When Ga3Al2N3As2 (C2) is calculated with MS2, the calculated bandgap is 1.3 eV.

We ran PBEsol on AgCsTeS3 (P2_1/c) and found that its me* is 3.01 m_0.

We ran rVV10 on TlCl2Br (Cm) (remark: without LO-TO splitting) and found that its highest phonon wavenumber at q = 0 (without LO–TO splitting) is 222 cm^-1.

When the (001) surface of Sc3GeTe2 (Fddd) (12.0 Å film) is calculated with PBEsol, the DOS within ~0.2 eV of EF is 0.626 states/eV per atom.

We ran PBEsol on the (11-20) surface of LiLuSTe (P3m1) (8.2 Å film) and found that its calculated Eg (direct) is 2.263 eV.

We ran r2SCAN on InAlGa6SrBa (Imm2) and found that its enthalpy of mixing ΔH_mix from the P4mm end members BaSrGa6Al2 and BaSrGa6In2 is -0.074 meV/atom.

When the intermetallic Pt5Au(110) surface (P4/mmm) (7.9 Å thick film) is calculated with HSE06, the DOS within ~0.2 eV of EF is 0.849 states/eV per atom.

When the intermetallic Nb2MoCo(110) surface (Fm-3m) (8.8 Å thick film) is calculated with optPBE-vdW, the magnetic moment is 0.1 μ_B/atom.